We ran PET-OMAD-S (machine-learned potential) on trigonal Cd<sub>3</sub>Hg<sub>3</sub>S<sub>3</sub>Se<sub>2</sub>Te [P31m] and found that its bulk modulus B is 52 GPa.